Computed values

Q: What does r2SCAN+rVV10 give for lone Cu atom on a substrate-free h-BN monolayer having a single vacancy at an B site (where the atom settles on the sheet) (remark: this method missed its lab check)?
A: The atom-to-midplane distance of the sheet is 1.02 angstrom.

Q: What does ωB97M-V//r2SCAN+rVV10 give for CH4 adsorbed on Ge(100)-(2×1), with one Cl on each dimer atom (coverage 0.78 per nm², intact) (remark: not checked against measurements)?
A: The adsorption energy, negative when adsorption is favourable is -0.12 eV.

Q: What does r2SCAN+rVV10//rev-vdW-DF2 give for the dissociation step *CH3C(CH)NC → *CH3CCH + *CN on the (111) facet of NiSi terminated by both Ni and Si (remark: the same calculation in rev-vdW-DF2 missed its lab check; the surface itself rearranges)?
A: The activation energy from the adsorbed reactant is 0.82 eV.

Task: estimate the r2SCAN+rVV10 result for one H2 molecule in organosilicate glass (SiCOH) with CH2 as a quarter of its bridges (modelled as Si32C16O48H32) (at one cell's bottleneck, in a ring of 8 Si, 2 C and 6 O atoms, centred 1.54 Å from the nearest atom of the undisturbed glass, closest contact H to H 2.17 Å, at the transition state) (remark: the glass is a bond-switching model; the top is approximate, as no saddle converged).
Answer: net molecular charge (Bader) 0.01 e, bond length r of the molecule 0.741 angstrom, largest single-atom displacement of the glass network 0.97 angstrom and strain energy stored in the glass 0.15 eV

Task: estimate the HSE06 ΔSCF on r2SCAN+rVV10 geometries result for a surface Hf atom (bonded to 6 O, and to F of the adsorbate; 1.9 Å below the adsorbate-free surface's top heavy atom) beside intact adsorbed CHF3 on OH-terminated m-HfO2(-111) (terminal OH: 2.3 nm⁻², bridging OH: 2.3 nm⁻²) (areal coverage of 0.76 per square nanometer) (remark: its lab check passed, but had no case like this; its calibration, in a metal, may not carry over; less sure for a transition metal in a compound).
Answer: Hf 4f7/2 BE (vs. E_vac of the adsorbate-free surface, one-point calibration to experiment) 21.57 eV

Task: estimate the r²SCAN result for the point defect Nb_Al in NiAl (nickel monoaluminide) in Pm-3m (remark: not checked against measurements).
Answer: formation energy relative to the most stable Nb site in the extreme Ni-rich limit, where a native defect has zero formation energy 0.00 eV, formation energy relative to the most stable Nb site in the extreme Al-rich limit, where a native defect has zero formation energy 0.00 eV and relative formation energy of Nb (most stable site = 0) at chemical potentials midway between the two limits 0.00 eV

Q: What does r2SCAN on RPBE geometries give for Ru replacing Co at the 1/3⟨11-20⟩(0001) edge dislocation in Co (cobalt) in P63/mmc (slip vector 1/3⟨11-20⟩, slip plane (0001), line sense along ⟨1-100⟩, linear defect density 1 per 8.7 Å) (remark: this method missed its lab check in other metals; this method wrongly puts fcc cobalt below hcp)?
A: The E_b to the dislocation, positive if attractive is 0.17 eV.

Task: estimate the r2SCAN-D4//ωB97X-D3(BJ) result for the Cl⁻ + GeCl3⁺ ion-pair channel of gas-phase GeCl4 under electron impact (remark: not checked against measurements).
Answer: 0 K thermochemical limit for the reaction 8.71 eV

Q: What does scalar-relativistic LDA give for a pair of neutral O and Sb atoms in vacuum (zero of energy at infinitely separated atoms, lowest electronic state obtained) (remark: not checked against measurements)?
A: The interatomic potential at 0.5 Å is 827.7 eV, the interatomic potential at 0.6 Å is 463.2 eV, the interatomic potential at 0.7 Å is 272.1 eV, the interatomic potential at 0.8 Å is 167.1 eV, the interatomic potential at 0.9 Å is 105.1 eV and the interatomic potential at 1 Å is 64.70 eV.

Task: estimate the PBE0-D3(BJ)/SMD//B3LYP-D4 result for the breaking of the germanium-germanium bond in GeH2(OH)-GeH3 (a molecular model of germanium) by the OH⁻ ion in water (associative pathway, 3 additional explicit waters, etchant concentration 1 mol/L) (remark: this method missed its lab check; the change with temperature is unreliable; ωB97M-V's barriers for Ge and SiGe are far above those from measured etch rates).
Answer: log10 of the per-bond transition state theory rate in s⁻¹ at 80 °C in 1 M etchant 0.3

Q: What does r2SCAN+rVV10 give for anti-aligned bilayer PtS2 under interlayer sliding (initial stacking AbC AcB, final stacking AbC BaC) (compressed along the stacking direction at 4 GPa, stacking written bottom first, anions in caps) (remark: not checked against measurements)?
A: The monolayer 2D elastic constant C11 is 96.4 N/m and the monolayer 2D elastic constant C12 is 26.7 N/m.

Task: estimate the r²SCAN result for a Ge dangling bond (backed by two Si and one Ge) near the interface of SiO2 on relaxed Si0.25Ge0.75(001) (0.9 Å into the Si0.25Ge0.75 from interface 1) (remark: one site in one model; the same calculation in HSE06 failed its lab check on Si and SiC).
Answer: ε(0/-1) − E_VBM, Si0.25Ge0.75 0.01 eV

Task: estimate the PBEsol on HSE06 geometries result for the B_Si–P_Si complex in alpha-quartz silicon dioxide in P3221 (charge -1, spin 1/2, about C1 symmetry, nucleus: O with 1 B at 1.46 Å and 1 Si at 1.59 Å, 3.82 Å from the atom with the most spin) (remark: this charge is never the stable one).
Answer: isotropic hyperfine parameter a for ¹⁷O -7.06 MHz, ¹⁷O anisotropic HFCC A_aniso (A∥ = A_iso + 2A_aniso) -2.70 MHz, e²qQ/h for ¹⁷O -5.59 MHz and integrated spin magnetization in the atom's Voronoi volume 0.016 electrons

Task: estimate the PBE0-D3(BJ)/SMD//B3LYP-D4 result for aqueous-phase Si–O bond rupture by OH⁻ in a strained SiO2 model (Si(OH)2-O unit of the Si(OH)2O(SiH2O)2 ring) (associative pathway, 3 additional explicit waters, etchant concentration 1 mol/L) (remark: this method missed its lab check; the change with temperature is unreliable).
Answer: log10 of the per-bond transition state theory rate in s⁻¹ at 80 °C in 1 M etchant 3.7

Q: What does CCSD(T) with measured sublimation enthalpies and rev-vdW-DF2's formation energy of the solid give for the reaction Pt(CH3)2(CO)2(g) + 1/3 Si3H8(g) → PtSi(s) + 2 CO(g) + 4/3 H2(g) + 2 CH3(g)?
A: The reaction enthalpy at 298 K is 1.43 eV.

Q: What does B3LYP-D4/C-PCM give for the wet-etch step in which aqueous HF2⁻ breaks the Si-O bond of SiH2(OH)-OSiH3 (a cluster representing HSQ) (associative pathway, 3 additional explicit waters, etchant concentration 1 mol/L) (remark: this method missed its lab check)?
A: The ΔG at 25 °C from the lower to the upper of the two points defining the ωB97M-V barrier is 45.9 kJ/mol.

Q: What does PBEsol on HSE06 geometries give for Mn on Si's site in β-Si3N4 in P63/m (charge -1, spin 2, about Cs symmetry, nucleus: Si with 4 N at 1.69 to 1.74 Å, 3.04 Å from the atom with the most spin)?
A: The integrated spin magnetization in the atom's Voronoi volume is 0.017 electrons.

Task: estimate the scalar-relativistic r2SCAN result for a pair of neutral Na and Ta atoms in vacuum (most stable electronic state found, plus sign indicates excess positive charge on the Ta side).
Answer: dipole at 0.25 Å internuclear separation -0.15 D, dipole at 0.3 Å internuclear separation 0.54 D, dipole at 0.35 Å internuclear separation 0.00 D, dipole at 0.4 Å internuclear separation -0.39 D, dipole at 0.45 Å internuclear separation -0.97 D and dipole at 0.5 Å internuclear separation -1.96 D

Q: What does r²SCAN give for N on O's site in amorphous In-Ga-Zn oxide (In:Ga:Zn = 2:1:1) (charge 0, with N bonded to Zn at 2.00 Å, Zn at 2.04 Å, In at 2.16 Å, In at 2.19 Å) (remark: a learned potential made the glass)?
A: The Bader charge on that N atom is -1.22 e.

Q: What does RPBE//rev-vdW-DF2 give for CH3CH(CH3)OH(ads) → CH3CH(CH3)O(ads) + H(ads) on Al-terminated Al3Ti(110)?
A: The activation energy from the adsorbed reactant is 0.70 eV and the TS energy vs. gas-phase reactant is 0.47 eV.

Task: estimate the transition-state theory on HSE06-D3(BJ)//r2SCAN+rVV10 with a ωB97M-V cluster correction result for the reaction SiH2Cl2(g) → SiH2Cl* + Cl* (dissociative adsorption) at the two atoms of one dimer (bare Si and bare Si) on H-terminated Si(001)-(2×1) apart from the reaction site, with one Ga atom in the nearest equivalent top-layer site not bonded to the reaction site (no Ga–H bond, A = 2.36 nm²) (remark: r2SCAN+rVV10 missed its lab check on barriers).
Answer: lg(k/s⁻¹), adsorbed state → TS, at 800 °C 11.2 and lg(k/s⁻¹), adsorbed state → TS, at 1000 °C 11.3

Q: What does LDA give for a rutile TiO2 supercell (16 formula units) with 1 Te substituting for Ti (stress-free, space group Fmm2, the ideal rutile cell's axes a ≤ b, single domain at 0 K and fixed strain) (remark: the same calculation in r2SCAN+rVV10 missed its lab check; a very soft mode makes the permittivity uncertain along one axis; functionals disagree on how polar it is; undoped rutile TiO2 comes out much too soft)?
A: The directionally averaged static relative permittivity ε_r is 460, the static dielectric constant along a is 338, the zero-frequency dielectric constant for E ∥ b is 338 and the static ε_r along c is 700.

Task: estimate the HSE06-D3(BJ)//r2SCAN+rVV10 result for the reaction HfCl* + F* + SiCl4(g) → HfCl2* + SiFCl3(g) at a top Hf atom (originally bonded to already come out onto the surface, 6.3 Å from its site, and has 6 F) on fluorine-terminated m-HfO2(-111) with a F surface density of 18.3 nm⁻² (after surface restructuring, in a cell of 1.31 nm²) (remark: not checked against measurements; the surface has many rebuilt forms, and lower ones may exist; the surface is metastable, as it has a lower form).
Answer: reaction energy of the ligand's uptake -0.28 eV

Q: What does r²SCAN give for AlN (wurtzite), Be content 4.17% and Ge content 4.17% of cation sites (zero pressure, one Al44Be2Ge2N48 SQS) (remark: not checked against measurements)?
A: The lattice parameter a is 3.098 angstrom and the c-axis length is 4.969 angstrom.